First-principles data

When Ge/Cd0.0625Mg0.9375S0.875Te0.125 on Ge(110) is calculated with HSE06 with spin–orbit coupling, the valence band offset of Ge with respect to Cd$_{0.0625}$Mg$_{0.9375}$S$_{0.875}$Te$_{0.125}$ is 2.254 eV, the calculated energy gap of Ge is 0.716 eV and the calculated energy gap of Cd$_{0.0625}$Mg$_{0.9375}$S$_{0.875}$Te$_{0.125}$ is 3.296 eV.

We ran r²SCAN+rVV10 on the CuZn(110)/TiO$_{2}$(001) (brookite type) interface and found that its interfacial spacing d is 1.92 Å.

We ran r²SCAN with HSE06 band edges on PdGa on H-terminated diamond(001) (remark: this method failed its lab check) and found that its Schottky barrier to the conduction band is 4.89 eV and its Schottky barrier to the valence band is 0.41 eV.

We ran r²SCAN on a Ta$_{2}$Co contact on 6H-SiC(000$\bar{1}$) and found that its γ$_{int}$ is 1.57 J/m^2.